DFT results

* monoclinic hafnium oxide, Pd dopant on a Hf site (Pd(Hf)), net spin moment: 1 μB for charge -1, 0 μB for charge -2, metastable defect configuration for charge -1: DD-r2SCAN + one-dimensional multiphonon theory with HSE06 coupling (remark: a lower electronic state was found; the carrier changes its orbital on the way; the host also self-traps holes; from an extrapolated curve; other routes probably dominate; near or past the s-wave limit, so it only shows fast capture; depends on where the coupling is taken; such values missed their lab check badly, and real capture can be far faster) direct NMP hole capture cross section, 300 K, charge state -2 2.1e-17 cm²
* (100) face of palladium with one gallium atom incorporated substitutionally in its first atomic layer: BEEF-vdW on rescaled rev-vdW-DF2 geometries (remark: the same calculation in rev-vdW-DF2 missed its lab check on pure metals) Ga-on-Pd defect formation energy E_f (chemical potentials: gas-phase GaH3 − 3/2 H2 for Ga, elemental solid for Pd) -3.35 eV, E_seg (vs. equivalent site 3.9 Å deep, negative when this site is preferred) 0.07 eV
* α-germanium telluride in R3m, Hf dopant on a Ge site (Hf(Ge)): r2SCAN+rVV10 with HSE06 band edges + a hydrogenic model with r2SCAN's band mass (remark: spin-orbit coupling matters here, and is left out; less sure for a partly filled d or f shell; this method missed its lab check) (2+/+) charge transition level above the VBM 0.72 eV, (2+/+) charge transition level below the CBM 0.00 eV, (+/0) charge transition level above the VBM 0.72 eV, (+/0) charge transition level below the CBM 0.00 eV
* polar o-Hf0.5Zr0.5O2 co-doped on the cation sublattice with Y (6.25%) and Ta (6.25%), film orientation (001), biaxial strain +2%, alloy model: one Hf14Zr14Y2Ta2O64 SQS, domain state: single, tensor axes: 1 = long axis, 3 = P direction from the fluorite reference: DFT (LDA) (remark: not checked against measurements) elastic stiffness constant C11 305 GPa, elastic stiffness constant C22 374 GPa, elastic stiffness constant C33 344 GPa, elastic stiffness constant C23 115 GPa, elastic stiffness constant C13 93 GPa, elastic stiffness constant C12 104 GPa
* monoclinic zirconia, F dopant on an O site (F(O)), substitutional on Wyckoff letter e (multiplicity 4), CN(Zr) = 3, CN(O) = 1, overall mean neighbour distance 2.21 Å: hybrid DFT (HSE06) (remark: a lower state may be missing; a further charge may be stable; this method missed its lab check) most positive thermodynamically stable charge state 1 e, lowest value of q among the stable charge states 0.00 e
* bare CoSi2(111) slab whose topmost trilayer is Si–Co–Si, C atom (bonded to 3 F and C; 2.7 Å above the adsorbate-free surface's top heavy atom) of intact adsorbed hexafluoroacetylacetone (enol), θ = 0.91 nm⁻²: r2SCAN ΔSCF on r2SCAN+rVV10 geometries (remark: its lab check passed, but had no case like this) Fermi-referenced C 1s XPS binding energy calibrated to a single measured peak 291.39 eV
* ordered Ge0.25Si0.75 in P-4m2, interstitial N (N(i)), ordered compound, μ_i set to the pure elements: rev-vdW-DF2 with HSE06 band edges (remark: a lower state may be missing; not checked against measurements) midgap formation energy 1.03 eV, equilibrium charge state for a mid-gap Fermi level 0.00 e
* initially bare Ni(110), after adsorbing 2.9 H per nm², reaction H(g) → H(surface), 0.68 nm² cell: r2SCAN+rVV10 (remark: this method missed its lab check; its electronic state is in doubt) average reaction energy from zero to this coverage -2.83 eV
* rhombohedral LaAlO3 in R-3c, Mg on Al's site, in its lowest form at each charge: HSEsol (remark: not checked against measurements) (+/0) charge transition level above the VBM 0.18 eV
* tantalum disilicide (TaSi2) in P6222, Ta antisite on the Si site (Ta(Si)): LAK + defect scattering theory (remark: not checked against measurements) direction-averaged residual resistivity per atomic percent in the dilute limit 51.2 μΩ cm per at.%
* pristine Mo(110), reaction MoO2Cl2 → MoO2Cl* + Cl* at a full inhibitor layer of ethanol (bound by EtOH → C2H5O* + ½ H2; 5.9 per nm²), less one molecule per cell,, 10 Pa gas pressure, 1.54 nm² cell: transition-state theory on optB88-vdW//r2SCAN+rVV10 (remark: not checked against measurements; an unconfirmed saddle; the product can fall back, so it assumes a further step that takes 1 s; the reference layer relaxed to a lower form; with estimated vibrations) log₁₀ of the net reaction rate per surface site (s⁻¹) at 250 °C, side reactions ignored 0.4, log₁₀ of the net reaction rate per surface site (s⁻¹) at 400 °C, side reactions ignored 0.3, log₁₀ of the net reaction rate per surface site (s⁻¹) at 550 °C, side reactions ignored 0.3
* clean Cu(111) vs. amorphous HfO2 with 6.7 OH/nm², initial uptake of bis(cyclopentadienyl)dimethylhafnium after the inhibitor bis(dimethylamino)dimethylsilane (100 Pa; a full layer wherever it stays), precursor pressure at the surface 10 Pa: transition-state theory on rev-vdW-DF2//r2SCAN+rVV10 (no better than guessing on published processes) (remark: this method missed its lab check on sticking probabilities; first steps on ideal surfaces, not a film's selectivity; one patch of a glass that a learned potential made; the limits are for a further step that takes 1 s or no time; this approach missed its lab check on selectivity; uptake on Cu(111) may be too high; uptake on HfO2 is rough) minimum log10 ratio of the uptake rate on Cu(111) to that on HfO2 at 150 °C 13.5, minimum log10 ratio of the uptake rate on Cu(111) to that on HfO2 at 250 °C 10.8, minimum log10 ratio of the uptake rate on Cu(111) to that on HfO2 at 350 °C 9.2, upper limit of log10(R_Cu(111)/R_HfO2) for uptake at 150 °C 19.1, upper limit of log10(R_Cu(111)/R_HfO2) for uptake at 250 °C 15.6, upper limit of log10(R_Cu(111)/R_HfO2) for uptake at 350 °C 13.2
* gallium nitride (GaN) in P63mc, wurtzite, (11-22)[11-2-3] shear, all other stress components relaxed: DFT (r2SCAN) effective elastic constant of the slowest sound wave at shear strain γ = 21% 26.5 GPa
* clean, 2×1-reconstructed (001) face of silicon, gain peak (mostly the antisymmetric Si-H stretch of SiH2 bonded to Si) in the infrared difference spectrum (after less before, reacting groups only, field normal to the surface, 20 cm-1 line width) of the step Si2H6(g) → Si2H5* + H* (at the two atoms of one dimer (bare Si and bare Ge)), cell area 2.4 nm²: r2SCAN+rVV10 (remark: the product may have lower forms) harmonic vibrational wavenumber ν̃ 2219 cm⁻¹
* (Zn, Si) co-doped layered hexagonal AlN with 8.33% Zn and 8.33% Si on the cation sites, layers held flat, +1% biaxial strain relative to the wurtzite phase's (0001) plane, one Al40Zn4Si4N48 SQS cell: DFT-PBEsol (remark: not checked against measurements) energy relative to the wz film 345.0 meV per formula unit
* 4H-silicon carbide in P63mc, O-O pair (O(i)–O(i)), 4H polytype, charge -1, spin 1/2, about C1 symmetry, nucleus: Si with 2 O at 1.63 to 1.75 Å and 3 C at 1.87 to 1.95 Å, 1.95 Å from the atom with the most spin: r2SCAN on HSE06 geometries (remark: this charge is never the stable one) net unpaired spin inside the atomic Voronoi polyhedron 0.013 electrons